We ran DFT (LDA) on C18H12N4 (P-1, no. 2) (under 1.5 GPa pressure) and found that its conduction-band effective mass is 0.97 m_e.